When NaCl-type NaI is calculated with HSEsol, the Debye temperature is 164 K. Experimentally, it has a Debye temperature of 165 K (calorimetric).